PBE run on diamond cubic Si (Fd3̄m) finished: calculated bandgap energy = 0.64 eV [experiment: band gap 1.1 eV (diamond structure, 0 K)]
HSE03 run on SnSiSTe₃, atomically thin sheet finished: calculated bandgap energy = 0.00 eV